zinc sulphide (space group F-43m, #216), undissociated 60° dislocation, b = 1/2⟨110⟩, line direction ⟨110⟩, slip plane (111), lowest-energy core found, periodic dislocation dipole, core separation 18 Å
functional: DFT (r2SCAN)
remark: not checked against measurements; a split core, whose energy depends on the cell
average dislocation energy per unit length for the sulfur and zinc cores, core and elastic terms included: 0.953 eV/Å

In_Sn in free-standing monolayer 1T-SnSe₂
functional: dielectric-dependent range-separated hybrid r²SCAN
remark: such values missed their lab check
(+/-) charge transition level above the VBM: 0.97 eV
(+/-) charge transition level below the CBM: 1.39 eV
position of the +1/-1 defect transition level relative to E_vac: -6.08 eV

seventh intermediate in the aqueous cleavage of the Si-N bond of Si(NH2)3-NHSi(NH2)3 (a cluster model of silicon nitride) by HF with H3O⁺, 3 further explicit waters, etchant at 1 mol/L, its parts already together, associative path; at this point: adduct
functional: B3LYP-D4/C-PCM
distance between the central Si and the leaving N: 1.978 angstrom

amorphous In-Ga-Zn oxide (In:Ga:Zn = 4:2:3), O atom (bonded to 2 In and 1 Zn; 3.25 Å from the defect) at interstitial H (charge -1; as H on metal; nearest metals Ga at 1.6 Å, Zn at 2.0 Å, In at 2.7 Å, Zn at 3.0 Å and Zn at 3.3 Å)
functional: DFT (r2SCAN)
remark: such values missed their lab check; a learned potential made the glass; usually not the lowest form at this charge
¹⁷O quadrupolar coupling constant C_Q: -5.62 MHz
EFG tensor asymmetry: 0.89

amorphous oxide with a metal composition of In:Ga:Zn = 1:2:1, O atom (neighbours Ga at 1.84 Å (which has 4 O), Ga at 1.89 Å (4 O), In at 2.17 Å (5 O); 2.66 Å from the defect) at an O vacancy (charge 0; the missing O was bonded to 3 Ga; nearest metals Ga at 1.6 Å, Ga at 1.6 Å, Ga at 2.4 Å, Ga at 3.2 Å and Zn at 3.4 Å), broadening width 1 eV, energies corrected to reproduce the experimental peak in ZnO
functional: LAK with a full core hole on r²SCAN geometries
remark: not checked against measurements; a learned potential made the glass
O K-edge XAS peak cross-section (1st of 5 peaks): 0.98 Mb
σ_abs at O K-edge peak 2 of 5: 0.80 Mb
maximum cross-section of the 3rd of 5 peaks in the O K-edge absorption spectrum: 0.88 Mb
O K-edge XAS peak cross-section (peak 4 of 5): 0.71 Mb
O K-edge XAS peak cross-section (peak 5 of 5): 0.38 Mb

Al2O3/SiO2 on Si(001), O atom (bonded to 2 Si at 1.62 to 1.63 Å with an angle of 124°; 1.7 Å into the amorphous SiO2 from the SiO2/Al2O3 interface nearest the channel's upper face) in a stack
functional: HSE06 ΔSCF
remark: atoms' shifts narrowly missed their lab check; one small model of the interface
O 1s photoelectron peak shift in binding energy, zeroed at the mean line within the amorphous SiO₂ film on the channel's upper side: -0.15 eV

gaseous AlH2F, name: fluorodihydridoaluminium
functional: CCSD(T)//ωB97X-D3(BJ)
remark: not checked against measurements
adiabatic electron affinity: 0.33 eV
anion VDE: 1.11 eV

gas-phase dissociative ionization e⁻ + GaBr3(NCMe) → GaBr3 + MeCN⁺ + 2 e⁻, NCMe: acetonitrile
functional: r²SCAN-D4//ωB97X-D3(BJ)
remark: not checked against measurements
reaction threshold energy from thermochemistry at 0 K: 12.52 eV

ZrO₂:(In,Nb) in the polar Pca2₁ phase, on 6.25% and 6.25% of cation sites respectively, σ = 0, one Zr₂₈In₂Nb₂O₆₄ SQS supercell, coherent polarization reversal with polar/spacer layer exchange
functional: HSE06 on r²SCAN+rVV10 geometries
remark: not checked against measurements; may be too low, as this method's own top may lie elsewhere; another path to the same state is lower
ferroelectric switching barrier: 32.8 meV per formula unit

Langmuir–Hinshelwood reaction between Al(N(CH₃)₂)2* and RhCl(PF₃)₂* yielding Al(N(CH₃)₂)2Cl* and Rh(PF₃)₂* on the Al/Rh-terminated RhAl(110) slab
functional: harmonic transition-state theory on optB88-vdW//rev-vdW-DF2
remark: the same calculation in rev-vdW-DF2 missed its lab check on barriers; only an estimate, as no saddle converged; further bonds break past the saddle
log₁₀(k1/s⁻¹), forward step, per site with θ = 1 for each adsorbed reactant, T = 200 °C: 0.5
log₁₀(k1/s⁻¹), forward step, per site with θ = 1 for each adsorbed reactant, T = 300 °C: 2.7
log₁₀(k1/s⁻¹), forward step, per site with θ = 1 for each adsorbed reactant, T = 400 °C: 4.3
log10 of the backward rate constant in site⁻¹ s⁻¹ at 300 °C and unit coverages: -6.7

diamond cubic Si (space group Fd-3m), Cu on Si's site, net spin 1 μB at charge 0 and 0 μB at charge -1
functional: HSE06 + one-dimensional multiphonon theory
remark: the spin is unsure; a lower electronic state was found; the carrier changes its orbital on the way; from an extrapolated curve; such values missed their lab check badly, and real capture can be far faster
direct non-radiative multiphonon capture cross-section for electrons at 300 K, defect initially in charge state 0: 1.3e-19 cm²
direct non-radiative multiphonon capture cross-section for electrons at 150 K, defect initially in charge state 0: 1.4e-21 cm²
direct non-radiative multiphonon capture cross-section for electrons at 450 K, defect initially in charge state 0: 1.5e-18 cm²
electron trapping coefficient at 300 K via direct multiphonon emission, trap charge state 0 prior to capture: 2.7e-12 cm³/s
Ea of the electron capture cross section around 300 K, defect initially in charge state 0: 0.17 eV

zincblende Ge₀.₅Si₀.₅, substitutional hydrogen impurity at the germanium site (H_Ge)
functional: DD-RSH-CAM
remark: a charge may not be stable
(+/0) charge transition level above the VBM: 0.04 eV
(+/0) charge transition level below the CBM: 0.96 eV
(-/2-) charge transition level above the VBM: 0.78 eV
(-/2-) charge transition level below the CBM: 0.23 eV

acid dissociation [WO₂(C₂H₄NO₂)(OH)₂]⁻ ⇌ [WO₃(C₂H₄NO₂)(OH)]²⁻ + H⁺ in aqueous solution, ligand, in any protonation state: glycinate
functional: r²SCAN-D4/SMD//B3LYP-D4 with no outer waters and a literature proton hydration energy
remark: the same calculation in ωB97M-V/SMD missed its lab check; the method's mean absolute error on like measurements is 4.0 log units
−log Ka at 25 °C: 13.2

diamond (carbon), molybdenum on a lattice site (Mo_C), q = +1, 1 unpaired spin, without phonon-carrier scattering
functional: r²SCAN + T-matrix and Boltzmann transport
remark: this method missed its lab check on dopants that give free carriers; leaves out scattering by the defect's spin or reorientation; rough, as it's largely extrapolated to long waves; rough, as its electronic state depends on the k-points
lattice thermal conductivity (LTC) with 1 × 10^21 defects/cm^3 at T = 300 K: 78.0 W/m·K

Ru (space group P63/mmc), (10-11) surface, 16.4 Å slab, relaxed in the 1×1 cell, cut between atomic planes 1.71 Å apart, for the outermost Ru atom
functional: DFT (r2SCAN)
outward displacement from the ideal bulk position: -0.10 angstrom
in-plane displacement from the bulk position: 0.01 angstrom
QTAIM atomic charge: -0.05 e
nearest-neighbor Ru-Ru distance: 2.521 angstrom

gas-phase RuH(PF₃)₃ fragmentation yielding RuH(PF₃)₂ and PF₃
functional: r²SCAN-D4//ωB97X-D3(BJ)
remark: not checked against measurements
0 K bond dissociation energy: 1.79 eV

free pair of neutral aluminum and barium atoms, in the lowest electronic state located
functional: scalar-relativistic r²SCAN
E(next) − E(lowest) for the electron configurations found at R = 0.25 Å: 0.13 eV
E(next) − E(lowest) for the electron configurations found at R = 0.3 Å: 0.46 eV
E(next) − E(lowest) for the electron configurations found at R = 0.35 Å: 0.38 eV
E(next) − E(lowest) for the electron configurations found at R = 0.4 Å: 0.63 eV
E(next) − E(lowest) for the electron configurations found at R = 0.5 Å: 0.38 eV
E(next) − E(lowest) for the electron configurations found at R = 0.7 Å: 0.20 eV

formation of [SnCl₃(OH)(H₂O)₂] and H₂O from [SnCl₂(OH)₂(H₂O)₂], Cl⁻ and H⁺ in aqueous solution
functional: ωB97M-V/SMD//B3LYP-D4 with 12 explicit outer waters
remark: not checked against measurements, and ωB97M-V/SMD's mean absolute error on binding constants is 1.8 log units
decimal logarithm of the equilibrium constant K at 25 °C: 3.4
standard reaction free energy ΔG° at 25 °C: -19.3 kJ mol⁻¹

free pair of neutral phosphorus and bromine atoms, lowest-energy state found, with respect to the isolated atoms
functional: scalar-relativistic LDA
remark: not checked against measurements
interaction energy ΔE_int at 1.1 Å: 63.89 eV
interaction energy ΔE_int at 1.2 Å: 40.74 eV
interaction energy ΔE_int at 1.3 Å: 24.88 eV
interaction energy ΔE_int at 1.4 Å: 14.23 eV
interaction energy ΔE_int at 1.5 Å: 7.206 eV
interaction energy ΔE_int at 1.6 Å: 2.655 eV

single Ru adatom on the Ta(110) surface alloy with 25 at.% Pd in the outermost layer
functional: RPBE
remark: the same calculation in r2SCAN+rVV10 missed its lab check on metal adatoms; the added element's arrangement is assumed
adsorption energy relative to the free atom (negative = bound): -5.844 eV

one additional Mo atom in an amorphous borosilicate network with four B atoms per 15 Si atoms, in the 0 charge state, mean over the most stable site of each cell
functional: DFT (r2SCAN)
remark: not checked against measurements; the glass is a bond-switching model
solution energy with bulk molybdenum as the reference state: 5.00 eV
incorporation energy relative to an isolated Mo atom: -0.62 eV

reaction Al(CH3CH(CH2)CH3)2(CH3)* → Al(CH3CH(CH2)CH3)(CH3)* + CH3CH(CH2)CH3* on Al-terminated Al3Ta(110)
functional: rev-vdW-DF2
remark: this method missed its lab check; the saddle has no imaginary mode on a rigid slab; the path may not begin at the reactant's pose
apparent activation energy relative to the gas-phase reactant: -1.18 eV

the reaction C2* → 2 C* on Si-terminated TiSi(210) (axes b < c < a)
functional: optB88-vdW//rev-vdW-DF2
remark: not checked against measurements; the surface itself rearranges
ΔrE for separately adsorbed species: 0.70 eV

a-In-Zn-O (cation ratio In:Zn = 1:1), O atom (bonded to 2 In and 2 Zn; 3.47 Å from the defect) at interstitial H (charge +1; as a hydroxyl; nearest metals Zn at 2.4 Å, In at 2.5 Å, Zn at 2.6 Å, In at 2.7 Å and Zn at 2.7 Å)
functional: LAK on r²SCAN geometries
remark: such values missed their lab check; a learned potential made the glass; includes a lasting rearrangement of the glass
¹⁷O quadrupolar coupling constant C_Q: -2.57 MHz